Calculations on F on C's site at the C core of the Lomer edge dislocation in SiC (silicon carbide) (space group F-43m) (Burgers vector 1/2⟨110⟩, line along ⟨110⟩, glide plane (001), core structure: 5/7 ring, one defect per 12.3 Å of line) with HSE06 on r2SCAN geometries (remark: not checked against measurements; the crystal between the cell's cores is strongly sheared) yield an equilibrium charge state q at the dislocation core for EF = E_VBM + Eg/2 of 1 e, a most stable charge state in the bulk with the Fermi level at mid-gap of 2 e, an ε(+3/+1) − E_VBM,bulk at the core of 0.52 eV, an ε(+1/0) − E_VBM,bulk at the core of 1.75 eV, an ε(+3/+2) − E_VBM in the bulk of 1.09 eV and an ε(+2/+1) − E_VBM in the bulk of 1.24 eV.
Calculations on Mn on Si's site at the 90° Shockley partial in Si (silicon) (space group Fd-3m) (Burgers vector 1/6⟨112⟩, line along ⟨110⟩, glide plane (111), core structure: glide set, with the double-period reconstruction, one defect per 15.4 Å of line) with HSE06 on r2SCAN geometries (remark: not checked against measurements) yield an equilibrium charge state q at the dislocation core for EF = E_VBM + Eg/2 of -1 e, a most stable charge state in the bulk with the Fermi level at mid-gap of 0.00 e, an ε(0/-1) − E_VBM,bulk at the core of 0.44 eV, an ε(+1/0) − E_VBM in the bulk of 0.26 eV, an ε(0/-1) − E_VBM in the bulk of 0.61 eV and an ε(-1/-2) − E_VBM in the bulk of 1.00 eV.